DFT results

Q: What does r²SCAN+rVV10 give for the etch step H(g) → H (on the site's neighbour Si), with the surface's Si-Si parted (the first reaction of H• near the Si-Si back bond of (*Ge)(*GeF)(*Si)SiF) on Si0.5Ge0.5(100)-(2×1), with one F on each dimer atom (near the site: one Si that starts bonded to Si at 2.35, Si at 2.36, Si at 2.37 and Ge at 2.40 Å, 1.22 nm² cell) (remark: its k-points omit Γ, so the gap may be too wide; one random arrangement of the alloy)?
A: The highest occupied level of the slab (before the step, relative to vacuum) is -7.05 eV and the lowest unoccupied level of the slab (before the step, relative to vacuum) is -5.64 eV.

Q: What does r²SCAN+rVV10 give for the etch step F2(g) → F (on 1 O) + F (on 1 Sn) (F2 breaking its F-F bond) on bare rutile SnO2(110) (1.29 nm² cell) (remark: sensitive to the slab's thickness)?
A: The highest occupied level of the slab (before the step, relative to vacuum) is -7.83 eV, the lowest unoccupied level of the slab (before the step, relative to vacuum) is -6.43 eV and the change in the cell's outward dipole (with the products adsorbed, from the surface before the step) is -0.22 e Å.